Calculated properties

FrFe<sub>2</sub>Cl<sub>6</sub> [C2] by r²SCAN+U+rVV10 => electron mass (along c) 4.6 m_e